TiNbMoB6 (#187) / PBEsol / net magnetic moment μ: 0.00 Bohr magnetons per atom